When CaRu2B2 (space group Fddd) is calculated with r2SCAN meta-GGA, the shear modulus of elasticity is 32 GPa and the Young's modulus of elasticity is 91 GPa.

We ran r2SCAN meta-GGA on Cu2HfGa (space group No. 225) and found that its shear modulus of elasticity is 44 GPa and its Young's modulus of elasticity is 121 GPa.

When Hf2WCoB4 (space group No. 71) is calculated with DFT (PBE), the shear modulus of elasticity is 141 GPa and the Young's modulus of elasticity is 348 GPa.

When ScCo2Si2 (space group P4/nmm) is calculated with r2SCAN meta-GGA, the shear modulus of elasticity is 66 GPa and the Young's modulus of elasticity is 176 GPa.

When Cs2PdF6 (space group No. 225) is calculated with r2SCAN meta-GGA, the shear modulus of elasticity is 7 GPa and the Young's modulus of elasticity is 19 GPa.

We ran r2SCAN meta-GGA on ordered NiSn0.25Ge0.5Si0.25 (space group No. 6) and found that its shear modulus of elasticity is 59 GPa and its Young's modulus of elasticity is 155 GPa.

We ran r2SCAN+rVV10 on Ti2N2IF (space group No. 15) and found that its shear modulus of elasticity is 25 GPa and its Young's modulus of elasticity is 64 GPa.

We ran r2SCAN+U on NiCoAlO4 (space group No. 74) and found that its shear modulus of elasticity is 105 GPa and its Young's modulus of elasticity is 270 GPa.